When Zr(CH₃)₂* on Al-terminated D0₂₃ (tI16) ZrAl₃(110) is calculated with rev-vdW-DF2, the shortest bond from adsorbate Zr to surface Al is 2.70 Å, the shortest bond from adsorbate C to surface Al is 2.25 Å, the Zr-C bond length within the adsorbate is 2.33 Å and the longest C-H bond length within the adsorbate is 1.12 Å.